formula & symmetry & functional & highest phonon energy [meV] \\
\hline
Ni2HfSb & P6_3/mmc, no. 194 & DFT (r2SCAN) & 30 \\